Compound  Functional  Remark  Mo-C separation at the saddle point for the dissociating bond [Å]  Magnitude of the imaginary vibrational wavenumber at the saddle point, slab kept rigid [cm-1]  Total net Bader charge of the adsorbed species in the TS geometry [e]  Zero-point energy contribution to the forward activation barrier [eV]
the reaction MoH2(EtCp)* → MoH2* + (EtCp)* on Mo(110)  rev-vdW-DF2  a much lower path may exist; DFT didn't follow the whole path  2.31  100  -1.49  -0.23